Task: estimate the HSE06 + transition-state theory with r²SCAN prefactors result for a substitutional H on an O site in amorphous indium lanthanum oxide (In/La = 5/1) (mean over sites) (remark: a learned potential made the glass; not checked against measurements; in r2SCAN it would probably ionise first at some sites).
Answer: log10 of the lowest-barrier hop's rate per second (charge +1, from H on metal to a hydroxyl, at 100 °C) -2.9, log10 of the lowest-barrier hop's rate per second (charge +1, from H on metal to a hydroxyl, at 250 °C) 1.6 and log10 of the lowest-barrier hop's rate per second (charge +1, from H on metal to a hydroxyl, at 400 °C) 4.2

Task: estimate the HSE06 result for interstitial H near the interface of SiO2 on relaxed Si0.25Ge0.75(001) (1.8 Å into the Si0.25Ge0.75 from interface 2, bonded to 1 Ge + 1 Si at charge +1, bonded to 1 Si at charge -1) (remark: one site in one model).
Answer: net spin moment (charge state -1) 0.00 μB, length of the H atom's shortest bond, to Si (charge state -1) 1.503 Å and intrinsic atomic orbital (IAO) charge of the H atom (charge state -1) -0.16 e

Q: What does r2SCAN give for W on Zn's site with added H near the interface of amorphous HfO2 on amorphous InGaZn4O7 (0.3 Å into the amorphous HfO2 from interface 1) (remark: one site in one model; one charge is only metastable; includes a wider rearrangement of the stack; the same calculation in HSE06 missed its lab check)?
A: The transition level above valence band of amorphous InGaZn4O7 (+3/+2) is 2.66 eV.

Task: estimate the r²SCAN+rVV10 result for the band of the Si-H stretch of SiH bonded to three Si (5 modes per cell) at the reacting site before the step Si-H* + MoOCl4 → Si-MoOCl3* + HCl on H-terminated Si(100)-(2×1) (one H per dimer atom) (1.2 nm² cell).
Answer: mean length of the stretching bonds 1.493 Å and Cartesian force constant between the bond's two atoms (along the bond) 16.1 eV/Å²

Task: estimate the HSE06 result for C on N's site in Si2N2O [Cmc21] (net spin 1 μB at charge 0 and 0 μB at charge -1) (remark: such energies were too low in their lab check).
Answer: vertical emission energy if radiative (electron capture at charge 0) 2.96 eV, vertical photoionization energy (electron release from charge -1) 4.89 eV, vertical emission energy if radiative (hole capture at charge -1) 1.70 eV and vertical photoionization energy (hole release from charge 0) 3.64 eV

Task: estimate the r²SCAN+rVV10 result for NO on S's site in free-standing monolayer 1T-SnS2 (remark: not checked against measurements).
Answer: formation energy when neutral (from N2 gas, O2 gas and α-S) 0.58 eV

Q: What does DD-RSH-CAM give for Br_{Se} in MgZn7Se8 [F-43m] (an ordered alloy, on the 16e site with 3 Zn + 1 Mg neighbours at a mean 2.47 Å) (remark: this method missed its lab check)?
A: The highest stable charge is 1 e and the lowest stable charge is 0.00 e.

Task: estimate the LAK on r²SCAN geometries result for an O atom (bonded to 4 Zn at 1.90 to 1.99 Å) in amorphous Ga-Zn oxide (Ga:Zn = 1:1) (defect-free, quenched sample 6) (remark: such values missed their lab check; a learned potential made the glass).
Answer: quadrupole coupling C_Q of ¹⁷O -2.32 MHz

Q: What does r²SCAN+rVV10 give for wurtzite AlN alloyed with Zn and Zr at 8.33% and 8.33% of the cation sites, respectively ((0001) film at -2% biaxial strain, one quasi-random Al40Zn4Zr4N48 cell, uniform polarization reversal through the layered hexagonal structure) (remark: not checked against measurements)?
A: The switching barrier is 504.9 meV per formula unit, the energy of the reversed state relative to the start, with the dopants left in place is 3.9 meV per formula unit and the spontaneous polarization (half the charge switched along c) is 135.8 μC/cm².

Q: What does r2SCAN give for interstitial N at the C core of the 90° Shockley partial in SiC [F-43m] (Burgers vector 1/6⟨112⟩, line along ⟨110⟩, glide plane (111), core structure: glide set, with the double-period reconstruction, one defect per 12.3 Å of line)?
A: The distance from N to its nearest atom (in the bulk, charge +1) is 1.32 Å, the Löwdin charge of N (in the bulk, charge +1) is -0.62 e and the Hirshfeld moment of N (in the bulk, charge +1) is 0.11 μB.

Q: What does HSE06 on r²SCAN geometries give for silicon-doped InAlP2 (P-4m2) containing 6.8×10²⁰ cm⁻³ of substitutional Si_In (6.25% of that sublattice) (ordered alloy, periodic array of neutral dopants, at the undoped r2SCAN lattice, no spin-orbit coupling) (remark: not checked against measurements)?
A: The energy of the conduction valley at 0.21 of the way from Γ to Z relative to the band edge (undoped host) is 0.135 eV, the change on doping in the energy of the conduction valley at 0.21 of the way from Γ to Z relative to the band edge is -0.042 eV, the energy of the conduction valley at R relative to the band edge (undoped host) is 0.323 eV and the change on doping in the energy of the conduction valley at R relative to the band edge is -0.109 eV.

Task: estimate the r²SCAN+rVV10 result for a single Pd adatom on Rh(110) (remark: this method missed its lab check on barriers; the slab's magnetism may be an artefact).
Answer: hopping diffusion barrier in the easiest direction 0.561 eV, hopping diffusion barrier in the second easiest direction 1.376 eV and barrier for exchange with a surface atom 1.019 eV

Task: estimate the harmonic transition-state theory on r²SCAN+rVV10//rev-vdW-DF2 result for the surface dissociation step CCHCC* + * → CCCC* + H* on Al/Ru-terminated RuAl(110) (remark: the same calculation in rev-vdW-DF2 missed its lab check on barriers; the slab's lower magnetic state isn't used).
Answer: log10 of the forward rate constant in s⁻¹ (200 °C) 2.8, log10 of the forward rate constant in s⁻¹ (300 °C) 4.6, log10 of the forward rate constant in s⁻¹ (400 °C) 5.8 and log10 of the backward rate constant in s⁻¹ (300 °C, per site at unit coverages) 4.2

Task: estimate the LAK on r²SCAN geometries result for an H atom (of a hydroxyl; nearest O at 0.995 and 1.75 Å; its O has In at 2.17 Å (which has 5 O), In at 2.25 Å (6 O), In at 2.28 Å (6 O)) at interstitial H (charge -1; as a hydroxyl; nearest metals In at 2.6 Å, In at 2.6 Å, In at 2.7 Å, Zn at 2.9 Å and In at 2.9 Å) in non-crystalline In-Zn oxide of metal composition In:Zn = 5:1 (remark: such values missed their lab check, which had only other elements; a learned potential made the glass; it may ionize in a larger cell; metals trap two of the electrons, and in HSE06 such forms are almost never as stable as charge +1; includes a lasting rearrangement of the glass).
Answer: quadrupole coupling C_Q of ²H 0.206 MHz and field-gradient asymmetry η 0.04

Q: What does RPBE//rev-vdW-DF2 give for AlH(CH3)2(ads) → Al(CH3)2(ads) + H(ads) on Al3Ta(110) (Al termination, I precoverage 5.7 nm⁻²) (1.4 nm² cell) (remark: an adsorbed state may be short-lived)?
A: The activation barrier from the adsorbed reactant is 0.51 eV and the reverse activation barrier from the separately adsorbed products is 1.43 eV.

Task: estimate the PW6B95-D3(BJ)//ωB97X-D3(BJ) result for the gas-phase reaction Mo(CH3O)Cl3 + CH3OH → Mo(CH3O)2Cl2 + HCl (remark: the same calculation in ωB97M-V missed its lab check on transition metals' reaction enthalpies).
Answer: reaction enthalpy at 298 K 15.8 kJ/mol

Q: What does HSE06 give for the Al_{Hf}–Ti_{Hf} center in HfZrO4 [Pc] (polar orthorhombic phase, Hf and Zr in alternate (001) planes, charge 0, spin 1/2, about C1 symmetry, nucleus: O with 1 Ti at 1.84 Å, 1 Zr at 2.26 Å and 1 Hf at 2.37 Å, 2.77 Å from the atom with the most spin) (remark: a lower, rearranged state exists)?
A: The net p spin on the atom (in its PAW sphere) is 0.029 electrons.

Q: What does r2SCAN give for W segregant at the coincidence interface between Mo(110) and β-Si3N4(0001) (one solute atom per 1.05 nm², matched at 15:2 surface cells, rotated by 19.5°, Si3N4 strained by 3.6% and 1.5%) (remark: this method missed its lab check; an idealized interface, with no sites tried inside the Si3N4; the fracture surfaces are metastable; the parted face has a broken bond, near which the guest sits; includes a transfer of charge that parted faces wouldn't have)?
A: The Rice-Wang change in the work of separation per solute atom (negative if embrittling) (solute on the Si3N4 fracture surface) is 0.29 eV and the change in the work of separation per area (solute on the Si3N4 fracture surface) is 0.04 J/m².

Q: What does CCSD(T)//ωB97X-D3(BJ) give for electron-impact dissociative attachment of HfCl3(O2CH) gas forming HfCl2(O2CH) and Cl⁻ (remark: not checked against measurements)?
A: The thermochemical threshold energy at 0 K is 1.66 eV.

Task: estimate the HSE06 result for an O atom (bonded to 1 Al at 1.74 Å, 1 Zn at 1.97 Å and 1 In at 2.18 Å; 3.1 Å from the defect's centre; 2.0 Å into the amorphous InGa3Zn2O8 from the interface) at an O vacancy with added S (charge 0; 0.6 Å into the amorphous Al2O3 from the interface) in a stack of bilayer of a-Al2O3 on top of a-InGa3Zn2O8 (remark: one small model of the interface; includes a wider rearrangement of the stack).
Answer: intrinsic-atomic-orbital (IAO) charge of O (ground state) -1.01 e

Task: estimate the LDA result for Gd-doped monoclinic Hf0.25Zr0.75O2 (P21/c) with Gd on 6.25% of cation sites and charge-compensating vacancies on 1.56% of O sites (stress-free, one quasi-random Zr23Hf7Gd2O63 cell).
Answer: mean static permittivity (at fixed strain) 18.7, lowest principal static permittivity (at fixed strain) 15.7, middle principal static permittivity (at fixed strain) 19.2 and highest principal static permittivity (at fixed strain) 21.0

Q: What does r²SCAN ΔSCF on r²SCAN+rVV10 geometries give for an N atom (in C8H20N2Si; bonded to 2 C and Si) of reacted SiH2(NEt2)2 (split into C8H21N2Si (on Mo) and H (on Mo)) on adsorbate-free Mo(110) (coverage 0.65 per nm²) (remark: its lab check passed, but had no case like this; other products may be lower)?
A: The core-level N 1s binding energy (from the Fermi level, calibrated to one measured line) is 398.16 eV.

Q: What does r2SCAN give for W migration by the interstitial mechanism in RhSi [Pnma] (axes b < a < c)?
A: The Bader charge of W (at the transition state) is 0.44 e, the magnetic moment of W (at the transition state) is 0 μB, the relaxation volume (at the transition state) is 22.2 Å³, the shortest W-Si distance (at the transition state) is 2.36 Å and the shortest W-Rh distance (at the transition state) is 2.46 Å.

Task: estimate the r²SCAN molecular dynamics result for the recoil ejection of Al from the surface of initially bare NiAl(110), then modified (added Cl: 4.3 per nm²) (kick along the outward normal to the Al atom, which has 6 Al-Ni, 4 Al-Al and 1 Al-Cl bonds to the surface and lies 1.92 Å below the highest atom, 0.92 nm² cell at 0 K) (remark: not checked against measurements).
Answer: outward kinetic energy left to the Al once it has escaped (estimated after a recoil of 9.264 eV) 0.36 eV, outward kinetic energy left to the Al once it has escaped (estimated after a recoil of 9.668 eV) 0.84 eV and outward kinetic energy left to the Al once it has escaped (estimated after a recoil of 10.59 eV) 1.75 eV